Calculated properties

Task: estimate the DFT-HSE06 result for the nitrogen–niobium complex (NS–NbMo) in molybdenite (molybdenum disulfide) (#194) (2H polytype, at the measured lattice, charge -1, Cs symmetry, local vibrational mode: the 2nd highest of 4).
Answer: ν_harm 580 cm-1